[HSE06+BSE] Si2N2O (space group Cmc21), +2.4% shear strain between [100] and [001]: ground-state direct-exciton binding energy = 0.516 eV, RI at 589 nm (incl. excitons) = 1.860 [experiment: unstrained Si2N2O (sinoite, Cmc21): refractive index 1.855 (at 589 nm, middle principal value)]
[HSE06+BSE] SiO2 (space group Cc, No. 9), under biaxial strain of +0.75% in the (001) plane: ground-state direct-exciton binding energy = 1.444 eV, RI at 589 nm (incl. excitons) = 1.548 [experiment: unstrained SiO2 (tridymite, Cc): refractive index 1.47 (at 589 nm, average over directions); unstrained SiO2 (α-quartz, P3121): exciton binding energy 0.6 eV (single crystal, approximate, absorption edge minus first exciton peak)]
[G0W0+BSE] K2NaAg3C6 (space group C2/m, No. 12): ground-state direct-exciton binding energy = 0.743 eV, RI at 589 nm (incl. excitons) = 1.945
[HSE06+BSE] HfZr3O8 (space group I-42m), +0.75% biaxial strain in the (100) plane: ground-state direct-exciton binding energy = 0.409 eV, lowest bright exciton energy = 5.340 eV, strong-absorption onset (α = 10 μm⁻¹) = 5.202 eV, reflectance at 589 nm = 15.59 %, index of refraction n for 589 nm light = 2.305
[G0W0+BSE] hexagonal delafossite YCuO2, (0001)-plane biaxial strain: -4.5%, cell clamped out of plane: ground-state direct-exciton binding energy = 0.706 eV, strong-absorption onset (α = 10 μm⁻¹) = 2.965 eV, reflectance at 589 nm = 20.23 %, index of refraction n for 589 nm light = 2.635
[HSE06+BSE] RbSeO2F (space group P21/m): ground-state direct-exciton binding energy = 2.877 eV, lowest bright exciton energy = 2.344 eV
[G0W0+BSE] Ca3Ti2O7 (space group I4/mmm, No. 139): ground-state direct-exciton binding energy = 0.431 eV, lowest bright exciton energy = 3.662 eV, RI at 589 nm (incl. excitons) = 2.248 [experiment: Ca3Ti2O7 (Cmc21): refractive index 2.22 (at 589 nm, in the basal plane)]
[HSE06+BSE] C3BrN (space group P21/m, No. 11), at 8 gigapascals: ground-state direct-exciton binding energy = 0.991 eV, lowest bright exciton energy = 3.003 eV, RI at 589 nm (incl. excitons) = 2.400
[HSE06+BSE] BaAgPO4 (space group P-421m): ground-state direct-exciton binding energy = 1.496 eV
[HSE06+BSE] TlSrF3 (space group Pm-3m, No. 221): ground-state direct-exciton binding energy = 1.117 eV, lowest bright exciton energy = 4.775 eV, strong-absorption onset (α = 10 μm⁻¹) = 4.552 eV, reflectance at 589 nm = 7.836 %, index of refraction n for 589 nm light = 1.778
[HSE06+BSE] La4PtO8 (space group Cmmm, No. 65), at 1.5 gigapascals (remark: doubtful): ground-state direct-exciton binding energy = 1.200 eV
[HSE06+BSE] C7H5F2NO (space group P21, No. 4), at 4 gigapascals: ground-state direct-exciton binding energy = 1.703 eV, RI at 589 nm (incl. excitons) = 1.961
[HSE06+BSE] SeO2 (space group P212121, No. 19), at 2 gigapascals: ground-state direct-exciton binding energy = 0.925 eV, lowest bright exciton energy = 4.183 eV, RI at 589 nm (incl. excitons) = 2.252 [experiment: SeO2 (P42/mbc) at ambient pressure: refractive index 1.76 (at 589 nm)]
[HSE06+BSE] AgSnGaF6 (space group P3, No. 143), under biaxial strain of +0.75% in the (0001) plane: ground-state direct-exciton binding energy = 2.138 eV, lowest bright exciton energy = 4.479 eV, RI at 589 nm (incl. excitons) = 1.907
[HSE06+BSE] KBe2F5 (space group C2), +1% uniaxial strain along [001]: ground-state direct-exciton binding energy = 2.111 eV, lowest bright exciton energy = 7.362 eV, RI at 589 nm (incl. excitons) = 1.376
[G0W0+BSE] RbCN5O2 (space group Cc, No. 9): ground-state direct-exciton binding energy = 3.860 eV, lowest bright exciton energy = 4.814 eV